Calculated properties

HSE06 gives ZrTi5Sn2O (Cm, #8) (remark: doubtful: it includes the strain energy of another functional's geometry) a formation energy of -0.90 eV per atom.